DFT results

crystal	symmetry	system	method	remark	formation energy [eV]
La₆SiP₂S₃	#12	neutral La monovacancy (next to 2 P, 3 S and 1 Si), 36-atom supercell, referenced to the pure elements	PET-MAD-S 1.6 (machine-learned potential)	-	4.0
Au₃Sb₂	#14	neutral Sb monovacancy, 30-atom host supercell, Sb-rich regime	r²SCAN	doubtful: it includes the strain energy of another functional's geometry	1.0
InGa₂TeSe₂	#156	neutral Ga monovacancy (next to 1 In and 3 Se), 48-atom supercell, referenced to the pure elements	MS0	doubtful: it includes the strain energy of another functional's geometry	2.1
Nb₂W₂S₃Se₅	#6	neutral Se monovacancy (site 3 of 5), 24-atom supercell, referenced to the pure elements	rev-vdW-DF2	doubtful: it includes the strain energy of another functional's geometry	3.1